Within HSE06 with spin–orbit coupling, the interface of GaAs with In₀.₁₂₅Ga₀.₈₇₅As₀.₅P₀.₅ on a (001) GaAs substrate is found to have a barrier height for electrons going from the first layer to the second layer of 0.140 eV, a barrier height for holes going from the first layer to the second layer of 0.164 eV, a calculated energy gap of the first layer of 1.304 eV and a calculated energy gap of the second layer of 1.608 eV.

Within HSE06 with spin–orbit coupling, the interface of Si₀.₈₇₅Sn₀.₁₂₅ with Si₀.₃₁₂₅Ge₀.₆₈₇₅ on a (001) Si₀.₅Ge₀.₅ substrate is found to have a barrier height for electrons going from the first layer to the second layer of 0.276 eV, a barrier height for holes going from the first layer to the second layer of -0.228 eV, a calculated energy gap of the first layer of 0.844 eV and a calculated energy gap of the second layer of 0.892 eV.

Within r2SCAN+rVV10, P6422 TaSi2(0001) on P-4m2 InGaAs2(100) [zincblende (110)] is found to have a shortest interfacial contact distance of 2.35 Å and an interface dipole potential of -0.03 eV.

Within r2SCAN+rVV10, Ta(100) [Im3̄m] covered by TeO₂(101) [P4₁2₁2] (remark: this method missed its lab check) is found to have a bulk-crystal DC dielectric constant of the film material in the thickness direction of 21.9 and an optical dielectric constant of the film's bulk crystal along the film normal of 5.22.

interfacial Bi occupying an Ge-or-Si site in the CoSi₂(001)/Si₀.₅Ge₀.₅(001) contact (impurity sheet density 1.62×10¹⁴ cm⁻²) was studied in HSE06 (remark: a lone dopant may differ; an idealized interface; the same calculation in r2SCAN failed its lab check), where its electron Schottky barrier height shift, doped minus undoped equals -0.15 eV.

Within r2SCAN+rVV10, FeAs₂(001) [Pnnm] covered by LaYO₃(110) [Pnma] is found to have a work per unit area to separate the interface into two free surfaces of 1.56 J/m2, a shortest interfacial contact distance of 1.83 Å and an interface dipole potential of -2.61 eV.

Within r2SCAN+rVV10, the Au(111)–LaScO₃(001) interface (remark: this method failed a lab check: a work of adhesion's change between two substrates) is found to have a reversible work per unit area to separate the interface into two free surfaces of 0.86 J/m2, an adhesion energy W_ad (capped at twice the metal's surface energy) of 0.86 J/m2 and an equilibrium contact angle of 107 °.

Within r2SCAN+rVV10 with HSE06 band edges, La₂O₃(0001) [P3̄m1] covered by La₂Si₂O₇(001) [P2₁/c] is found to have a barrier height for holes going from the film to the substrate of -0.80 eV and a barrier height for electrons going from the substrate to the film of 0.87 eV.